Computed values

crystal; space group; system; theory; median velocity of phonons carrying heat along the worst-conducting direction [km/s]; τ_median of heat carriers along the axis of smallest κ [ps]
orthorhombic Ba2 Ga1 Te5 Y1; Cmc2_1; 300 K; r2SCAN+rVV10; 1.1; 25